[r2SCAN] Ge₂N₈Si₃Sn (Pm): directional harmonic mean hole mass ⟨1/m_h*⟩⁻¹ = 1.391 m_0, Γ-point frequency of the computational cell's topmost phonon branch = 1027 1/cm, SnSi₅N₈–SnGe₅N₈ mixing energy (Pm endmembers as reference) = 16.23 meV atom⁻¹